Task: estimate the r2SCAN result for an O vacancy–NH complex near the amorphous SiO2/amorphous InGaZnO4 interface (model 2) (z = 1.3 Å into amorphous InGaZnO4, with z = 0 at interface 2) (remark: one site in one model; a metastable level in HSE06; the glass itself may hold the carrier; the same calculation in HSE06 missed its lab check).
Answer: (+1/0) charge transition level above the a-InGaZnO4 VBM 0.40 eV

Task: estimate the HSE06 result for O-site N near the a-Al2O3/a-InGaZnO4 interface (z = 6.5 Å into amorphous InGaZnO4, with z = 0 at interface 1) (remark: one site in one model; one charge is only metastable; the glass itself may hold the carrier; includes a wider rearrangement of the stack; its depth differs with its charge; this method missed its lab check).
Answer: (+1/0) charge transition level above the a-InGaZnO4 VBM 2.98 eV

Task: estimate the r2SCAN result for V_O near the a-HfO2/a-InGaZnO4 interface (distance to interface 1 = 4.0 Å, in a-InGaZnO4, Ga coordination number 3) (remark: one site in one model; a metastable level in HSE06; the glass itself may hold the carrier; not converged with the cell's size; the same calculation in HSE06 missed its lab check).
Answer: (+1/0) charge transition level above the a-InGaZnO4 VBM 1.39 eV